Simulation summary

Formula  Symmetry  Theory  Remark  net magnetic moment μ [μB/atom]
RuOsAs4  P2/m  r²SCAN  -  0.00
Cs3NiCoO5  P21/m  r²SCAN  the magnetic order is undecided  0.10
TmPtZn4  P63/mmc  r²SCAN  4f moments left out  0.00
AgScTi2Se6  P-31m  r²SCAN+D4  -  0.00
CoGa2O4  Fd-3m  r²SCAN+U  -  0.00
FeCO3  C2/c  r²SCAN+U+rVV10  -  0.00
Ba2CdTeO6  Fm-3m  PBE  -  0.00
C14 TaCr2  -  r²SCAN  -  0.00
CaBr2F8  P4/mcc  r²SCAN  -  0.00
LiNiH2  P4/mmm  r²SCAN  -  0.00
LuY2SbO6  R3  HSE06  -  0.00
LiPdSn4  I4/mcm  r²SCAN  -  0.00
CsTi2O3N  P-1  r²SCAN+rVV10  -  0.00
EuAuGe  Imm2  r²SCAN  -  2.36
CsHg5Cl11  C2/m  PBE  -  0.00
GdZrAu2Ga2  P-6m2  r²SCAN  -  1.29
LiCoNi3Si3  R3  PBE  -  0.00
Ni3SnP6  C2/c  r²SCAN  -  0.00
Rb2KRhF6  Fm-3m  PBE  -  0.00
KCaO6(O2)  Iba2  r²SCAN  the magnetic order is undecided  0.10
Al2VO4(PO4)  P3121  r²SCAN+U  -  0.00
Ni5CuGaGe  Pmm2  r²SCAN  -  0.00
Sb2TeS  P21/m  vdW-DF-cx  -  0.00
Sc3NiAl3B2  P-62m  r²SCAN  -  0.00
BaMgSi2O6  P4/mmm  r²SCAN+U  -  0.00
RbAlCl4  Pnma  r²SCAN  -  0.00
Rb2FeO3  C2/c  r²SCAN  -  0.00
RbLiTeO4  P21/m  r²SCAN+rVV10  -  0.00
K2TaO3F  I4mm  r²SCAN  -  0.00
Sn3S13  Cm  r²SCAN+rVV10  -  0.00
BaAg2Te2  I4/mmm  HSEsol  -  0.00
KLi6AsSe2  P4/nmm  r²SCAN  -  0.00